Compound & Space group & Theory & Result \\
\hline
tetragonal strontium zinc tungsten oxide (Sr2ZnWO6) & I4/m, #87 & r²SCAN shifted to the HSE06 gap & optical absorption edge at 1 μm⁻¹ (direct transitions only) 4.73 eV; calculated offset of the absorption onset above the band gap 0.13 eV; optical absorption edge at 10 μm⁻¹ (direct transitions only) 4.83 eV; direct-transition absorption coefficient α(589 nm) 0.00 per μm; ideal solar conversion efficiency of a 0.5 micron thick PV cell without phonon-assisted absorption 0.0 % \\
trigonal rhodium vanadium oxide (Rh2VO6) & P321, #150 & r2SCAN & total magnetic moment per atom 0.1 Bohr magnetons per atom \\